First-principles data

According to GW (G0W0@HSE06), Zn3InAlSe6 [R3] has a theoretical minimum direct band gap of 2.836 eV.